[HSE12] RhPtPd₄ [C2/m], (001) surface plane, d_slab = 12.6 Å: calculated energy band gap = 0.00 eV